DFT results

[DFT-HSE06] Ag3SbS4 [Pmn21, orthorhombic]: magnetic moment = 0.00 Bohr magnetons per atom
[r2SCAN+U] Na3Co2SbO6 [C2/m]: minimum anti-site pair energy = 1.26 eV
[r2SCAN+rVV10] MgZnS2 [I-42d]: calculated energy band gap = 3.38 eV
[DD-r2SCANH with spin-orbit coupling] Ga2Cu2Te3S [C2, monoclinic]: DD-r2SCANH minimum direct gap minus fundamental gap = 0.00 eV
[DFT-r2SCAN] Mn10Ge3Si3 [Amm2, orthorhombic]: magnetic moment = 1.82 Bohr magnetons per atom
[r2SCAN+U] Sm2V2O7 [Fd-3m]: formation energy from the elements = -3.15 eV/atom
[the study of adsorption in HSE06+D4 (starting from r2SCAN+rVV10's structures)] Na2AgSn2 [I41/amd], (101) surface: HSE06-D4 adsorption energy of COOH = -1.23 eV, HSE06-D4 adsorption energy of HCOO = -2.15 eV, COOH adsorption energy minus HCOO adsorption energy using HSE06 with Grimme's D4 dispersion correction = 0.922 eV
[the study of doping limits (r2SCAN, against HSE06's band edges)] Ba2O2F2 [C2/m, monoclinic]: n-type doping limit below the CBM = 3.08 eV, p-type doping limit relative to the valence band maximum = 0.75 eV
[DFT-r2SCAN] Cs2PtAs2 (cesium platinum arsenide) [Cmcm, orthorhombic]: magnetic moment = 0.00 Bohr magnetons per atom
[r2SCAN+U] clinopyroxene NiCaGe2O6: atomic volume = 11.8 Å³/atom
[DFT-r2SCAN] A-type yttria [P-3m1, trigonal]: depth of the electron polaron state below the conduction band minimum = 1.36 eV, self-trapping energy EST for electrons = 0.30 eV, EST (electron localised on a metal or metalloid) = 0.30 eV
[r2SCAN+rVV10] magnesium thioaluminate [P-3m1, trigonal]: bulk modulus B0 = 43 GPa